Computed values

LiCaBN2 [I-4m2, tetragonal]
functional: PET-MAD-S 1.6 (machine-learned potential)
Hill shear modulus: 11.79 GPa
VRH Young's modulus: 33.30 GPa
single-crystal elastic constant C11: 75.62 GPa
single-crystal elastic constant C12: 61.13 GPa
single-crystal elastic constant C13: 48.34 GPa
single-crystal elastic constant C33: 105.1 GPa

Na2AcYS4 [P2/m, monoclinic]
functional: PET-MAD-S 1.6 (machine-learned potential)
Hill shear modulus: 27.38 GPa
VRH Young's modulus: 68.06 GPa
ν_VRH: 0.243
longitudinal sound speed in the polycrystalline material: 4.440 km s⁻¹
transverse acoustic velocity v_T in polycrystalline form: 2.588 km s⁻¹
θ_D^el: 292.7 K

Cd6MgS7 [R3m, rhombohedral]
functional: PET-MAD-S 1.6 (machine-learned potential)
Hill shear modulus: 15.14 GPa
VRH Young's modulus: 41.90 GPa
single-crystal elastic constant C11: 85.77 GPa
single-crystal elastic constant C12: 49.28 GPa
single-crystal elastic constant C13: 44.22 GPa
single-crystal elastic constant C33: 92.61 GPa

ReCu4In [F-43m, cubic]
functional: PET-OMat-S (machine-learned potential)
Hill shear modulus: 45.74 GPa
VRH Young's modulus: 125.0 GPa
single-crystal elastic constant C11: 196.4 GPa
single-crystal elastic constant C12: 135.9 GPa
single-crystal elastic constant C44: 60.35 GPa
ν_VRH: 0.366

KSrP [F-43m, cubic]
functional: PET-OMat-S (machine-learned potential)
Hill shear modulus: 11.56 GPa
VRH Young's modulus: 30.57 GPa
single-crystal elastic constant C11: 55.33 GPa
single-crystal elastic constant C12: 15.39 GPa
single-crystal elastic constant C44: 7.88 GPa
ν_VRH: 0.323

Zr2SnS5Te [P1, triclinic]
functional: rVV10
Hill shear modulus: 15.39 GPa
VRH Young's modulus: 39.68 GPa
ν_VRH: 0.289

CaNbSbO6 [Cm]
functional: MACE-MPA-0+D3(BJ) (machine-learned potential)
Hill shear modulus: 47.86 GPa
VRH Young's modulus: 121.7 GPa
ν_VRH: 0.271
longitudinal sound speed in the polycrystalline material: 5.756 km s⁻¹
transverse acoustic velocity v_T in polycrystalline form: 3.225 km s⁻¹
θ_D^el: 442.8 K

Ga3Al3P2Sb4 [P3m1]
functional: DFT (PBEsol)
Hill shear modulus: 31.29 GPa
VRH Young's modulus: 79.65 GPa
single-crystal elastic constant C11: 100.4 GPa
single-crystal elastic constant C12: 39.17 GPa
single-crystal elastic constant C13: 29.15 GPa
single-crystal elastic constant C33: 131.5 GPa

Na3WO3F3 [R3, rhombohedral]
functional: r2SCAN meta-GGA
Hill shear modulus: 27.62 GPa
VRH Young's modulus: 70.48 GPa
single-crystal elastic constant C11: 96.43 GPa
single-crystal elastic constant C12: 39.58 GPa
single-crystal elastic constant C13: 33.08 GPa

ordered Sn0.1Ge0.1Si0.8 [Cm, monoclinic]
functional: DFT (PBEsol)
Hill shear modulus: 54.60 GPa
VRH Young's modulus: 134.5 GPa
maximum phonon frequency at Γ (simulation cell): 491.9 cm-1
alloy formation enthalpy from the C2/m parent compounds GeSi4 and SnSi4: 4.407 meV per atom
ν_VRH: 0.232
empirical-model Hv: 8.244 GPa

Ga2PbBr6 [R3, rhombohedral]
functional: SevenNet-0+D3(BJ) (machine-learned potential)
Hill shear modulus: 4.04 GPa
VRH Young's modulus: 11.02 GPa
single-crystal elastic constant C11: 21.84 GPa
single-crystal elastic constant C12: 9.53 GPa
single-crystal elastic constant C13: 8.19 GPa
single-crystal elastic constant C33: 26.82 GPa

SrHfIrAl [F-43m, cubic]
functional: PET-OMat-S (machine-learned potential)
Hill shear modulus: 23.20 GPa
VRH Young's modulus: 64.96 GPa
single-crystal elastic constant C11: 160.2 GPa
single-crystal elastic constant C12: 81.93 GPa
single-crystal elastic constant C44: 16.12 GPa
ν_VRH: 0.400